First-principles data

At the HSE06 level, B substituting for Ga in Sc2GaAlN4 (Pm) (1 in 4) shows a ΔE_sub of 1.01 eV.
According to HSE06, Hf substituting for La (8-fold site) in La4CuO7 (C2/m) (1 in 12) has a ΔE_sub of -0.35 eV.
At the HSE06 level, Al-site Ge (GeAl) in NiAs-type aluminium arsenide (1/24 substitution) shows a ΔE_sub of 1.34 eV.
According to r2SCAN+rVV10, Mg substituting for Ti in La3TiSb5 (P63/mcm) (1 in 4) has a ΔE_sub of 0.93 eV.
According to LAK, Te-site Se (SeTe) (10-fold site) in Tl₅Te₃ (I4/mcm) (1/12 substitution) (remark: doubtful: it includes the strain energy of another functional's geometry) has a ΔE_sub of 0.03 eV.
According to HSE06, N-site H (HN) in ZrHf₂CN₂ (C2/m) (1/10 substitution) has a ΔE_sub of 3.16 eV.
At the WC level, Sr substituting for Ba in BaZn2GeSi (I4mm) (1 in 5) (remark: doubtful: it includes the strain energy of another functional's geometry) shows a ΔE_sub of 0.11 eV.
According to GGA-PBEsol, Ta-site Pd (PdTa) in tantalum tetratelluride (C2/c) (1/6 substitution) (remark: doubtful) has a ΔE_sub of 1.70 eV.
At the MS1 level, Li-site Cd (CdLi) in CaLi₂Ge (Fm-3m) (1/32 substitution) (remark: doubtful: it includes the strain energy of another functional's geometry) shows a ΔE_sub of 1.08 eV.
At the PET-MAD-S 1.6 (machine-learned potential) level, Ca substituting for Ta in AlB2-type TaB2 (P6/mmm) (1 in 24) shows a ΔE_sub of 0.76 eV.
According to HSE06, Sn-site As (AsSn) in Sn₆Cu₅Au (R-3) (1/12 substitution) has a ΔE_sub of 0.31 eV.
According to GGA-PBEsol, Sc-site Mg (MgSc) (11-fold site) in WSc₆Sb₂ (P31m) (1/18 substitution) (remark: doubtful) has a ΔE_sub of 0.97 eV.